When CuLa₆Sb₂ (Imm2) (without spin polarization) is calculated with r2SCAN, the V/N is 31 Å³ per atom.

When Rb₂Si₄O₉ (C2/m) is calculated with r2SCAN, the V/N is 16 Å³ per atom.

We ran HSE06 on Pb4Zr3TiO12 (Pm) and found that its V/N is 14 Å³ per atom.

We ran r²SCAN+rVV10 on ordered Na₀.₅Li₀.₅GaTe₂ (I4̄) and found that its V/N is 32 Å³ per atom.

We ran r2SCAN on Tc₈V₆Nb₁₇O₁₆ (I4/mmm) and found that its V/N is 13 Å³ per atom.

When chromium niobate (P4̄2₁m) is calculated with r²SCAN+U, the V/N is 11 Å³ per atom.

We ran r²SCAN+rVV10 on InCd₃ (R3̄m) and found that its V/N is 22 Å³ per atom.

When ZnIn2SiN4 (Pc) is calculated with r2SCAN, the V/N is 13 Å³ per atom.